an O vacancy with added 2 Cl near the interface of amorphous SiO2 on amorphous InGaZnO4, 1.3 Å into the amorphous InGaZnO4 from interface 1; r2SCAN (remark: one site in one model; a metastable level in HSE06; the glass itself may hold the carrier; its depth differs with its charge; the same calculation in HSE06 missed its lab check); (+1/0) charge transition level above the VBM of amorphous InGaZnO$_4$: 0.29 eV
Sn on Ga's site with added H near the interface of amorphous Al2O3 on amorphous InGaZnO4, 2.5 Å into the amorphous InGaZnO4 from interface 2; r2SCAN (remark: one site in one model; one charge is only metastable; the glass itself may hold the carrier; includes a wider rearrangement of the stack; the same calculation in HSE06 missed its lab check); (+2/0) charge transition level above the VBM of amorphous InGaZnO$_4$: 1.91 eV
Ga on Hf's site near the interface of amorphous HfO2 on amorphous InGaZnO4, 2.0 Å into the amorphous HfO2 from interface 2, at a site bonded to 6 O; HSE06 (remark: one site in one model; involves a charge at which the stack's own anions bond to each other; not converged with the cell's size; this method missed its lab check); (+1/-1) charge transition level above the VBM of amorphous InGaZnO$_4$: 1.55 eV; separation between the amorphous InGaZnO$_4$ conduction-band edge and the +1/-1 trap level, E$_C$ − E$_t$: 1.07 eV; (+1/-1) charge transition level above the VBM of amorphous HfO$_2$: 1.08 eV; separation between the amorphous HfO$_2$ conduction-band edge and the +1/-1 trap level, E$_C$ − E$_t$: 4.48 eV